Calculated properties

Compound & Symmetry & Case & Theory & Remark & Surface energy γ [J/m2] \\
\hline
monoclinic Cd$_{2}$Be$_{3}$Se$_{4}$S & P2$_{1}$, monoclinic & (102)-oriented surface & r2SCAN+rVV10 & - & 0.54 \\
CoScCrO4 & P4122 & (001) surface & r2SCAN & may be polar & 1.44 \\
NiRhAl2 & Fm-3m & (331) surface, no spin & r2SCAN+rVV10 & - & 2.10 \\
trigonal Na$_{15}$LiRh$_{8}$F$_{48}$ & P3, trigonal & (10$\bar{1}$0)-oriented surface & r2SCAN & - & 0.31 \\
orthorhombic YGaSn$_{2}$ & Cmcm, orthorhombic & (001)-oriented surface & r2SCAN & - & 0.76 \\
cubic Mg$_{5}$Sn$_{3}$P$_{6}$Te$_{2}$ & I$\bar{4}$3m, cubic & (110)-oriented surface & r2SCAN+rVV10 & may be polar & 0.77 \\
cubic HfTi$_{3}$C$_{4}$ & Pm$\bar{3}$m, cubic & (100)-oriented surface & r2SCAN+rVV10 & - & 2.04 \\
β-PbO$_{2}$ & P4$_{2}$/mnm, tetragonal & (210)-oriented surface & r2SCAN & - & 1.01 \\